At the r²SCAN level, Ga3AlSbAs3 (space group R3m, #160) shows a hole effective mass m_h* harmonically averaged over directions of 0.124 mₑ, a Hill shear modulus of 42.50 GPa, a polycrystalline Young's modulus (Hill) of 105.4 GPa, a mixing energy relative to Al4SbAs3 and Ga4SbAs3 in the P-43m structure of 2.826 meV atom⁻¹, a Poisson's ratio (Voigt–Reuss–Hill average) of 0.240 and an empirically predicted hardness H_V of 6.418 GPa. At the r²SCAN level, MgSiO3 (space group R3c) shows a hole effective mass m_h* harmonically averaged over directions of 1.786 mₑ. According to PBE+D3(BJ), PtSnS4 (space group P2/m, #10) has a hole effective mass m_h* harmonically averaged over directions of 0.497 mₑ, a Hill shear modulus of 30.32 GPa, a polycrystalline Young's modulus (Hill) of 74.39 GPa and a Poisson's ratio (Voigt–Reuss–Hill average) of 0.227. At the vdW-DF-C09 level, ZrHf2S3Se3 (space group Cm, #8) shows a hole effective mass m_h* harmonically averaged over directions of 0.344 mₑ. At the LDA level, In3AlP4 (space group Amm2) shows a hole effective mass m_h* harmonically averaged over directions of 0.182 mₑ. At the PBEsol level, KTl2Li3I3Br3 (space group Cm) shows a hole effective mass m_h* harmonically averaged over directions of 0.841 mₑ, a Hill shear modulus of 8.80 GPa, a polycrystalline Young's modulus (Hill) of 23.09 GPa, a highest zone-center phonon frequency of the computed cell of 228.5 cm-1, a mixing energy relative to TlLiIBr and KLiIBr in the R3m structure of -1.106 meV atom⁻¹ and a Poisson's ratio (Voigt–Reuss–Hill average) of 0.311. At the rev-vdW-DF2 level, BiSbS3 (space group Cm, #8) shows a hole effective mass m_h* harmonically averaged over directions of 1.775 mₑ. At the PBEsol level, MgGeO3 (space group C2/m) shows a hole effective mass m_h* harmonically averaged over directions of 2.878 mₑ, a Hill shear modulus of 71.06 GPa, a polycrystalline Young's modulus (Hill) of 179.8 GPa, a highest zone-center phonon frequency of the computed cell of 825.4 cm-1, a Poisson's ratio (Voigt–Reuss–Hill average) of 0.265 and a longitudinal sound velocity v_l (polycrystalline) of 7.086 km/s. Experiment gives MgGeO3 (ilmenite structure, R-3) a longitudinal speed of sound of 7.97 km/s (polycrystal).